{"compound": "perovskite CaTiO3 with 2 Ta substituting for Ti and 1 Ca vacancy per 8 formula units", "system": "zero-stress geometry in P1, lowest-energy atomic arrangement found, axes chosen so that a_pc ≤ b_pc ≤ c_pc", "method": "r²SCAN+rVV10", "remark": "not checked against measurements", "lattice parameter a [Å]": 3.820, "lattice parameter b [Å]": 3.820, "unit cell parameter c [Å]": 3.847, "cell volume divided by the number of formula units [Å3]": 56.12, "mean octahedron–anion–octahedron bond angle [degrees]": 154.1, "greatest deviation of any interaxial angle from 90° [degrees]": 1.1}